We ran r²SCAN on In2BSbAs2 (Imm2) (uniaxial [100] strain of -1%) and found that its volume is 25 Å³/atom.